DFT results

lithium metasilicate in Cmc21 / an optimally tuned hybrid (PBE-based) / calculated excess of the least direct gap over the band gap, by the optimally tuned hybrid 0.34 eV / tuned share of exact exchange at short range 38.1 % / spread of the Wannier function that it's tuned on 1.08 Å²
Bi2Si6O15 in P63/m / PBE0 / calculated band gap 7.07 eV